{"formula": "Ba2Pt4Ga3Bi", "sg": "#115", "xc": "r2SCAN meta-GGA", "main component V_zz of the EFG tensor at Ba [×10²¹ V/m²]": 3.08, "η_Q(Ba)": 0.31, "absolute value of eQV_zz/h at the barium nucleus [MHz]": 17.6, "Ba NQR frequency ν_NQR (highest line) [MHz]": 8.93, "main component V_zz of the EFG tensor at Bi [×10²¹ V/m²]": -27.6, "η_Q(Bi)": 0.00}
{"formula": "C10H24Ga2I6P2", "sg": "#2", "xc": "r2SCAN+rVV10", "main component V_zz of the EFG tensor at Ga [×10²¹ V/m²]": -3.35, "η_Q(Ga)": 0.38, "absolute value of eQV_zz/h at the gallium nucleus [MHz]": 13.9, "Ga NQR frequency ν_NQR (highest line) [MHz]": 7.09, "main component V_zz of the EFG tensor at P [×10²¹ V/m²]": -3.78, "η_Q(P)": 0.53}
{"formula": "La2BiF11", "sg": "#72", "xc": "r2SCAN meta-GGA", "main component V_zz of the EFG tensor at La [×10²¹ V/m²]": 27.5, "η_Q(La)": 0.88, "absolute value of eQV_zz/h at the lanthanum nucleus [MHz]": 137, "La NQR frequency ν_NQR (highest line) [MHz]": 27.0, "main component V_zz of the EFG tensor at Bi [×10²¹ V/m²]": 14.0, "η_Q(Bi)": 0.11}
{"formula": "Ca2Rh2Ge", "sg": "Fdd2", "xc": "r2SCAN meta-GGA", "main component V_zz of the EFG tensor at Ca [×10²¹ V/m²]": -3.55, "η_Q(Ca)": 0.83, "absolute value of eQV_zz/h at the calcium nucleus [MHz]": 3.50, "Ca NQR frequency ν_NQR (highest line) [MHz]": 0.694, "main component V_zz of the EFG tensor at Rh [×10²¹ V/m²]": -11.9, "η_Q(Rh)": 0.15}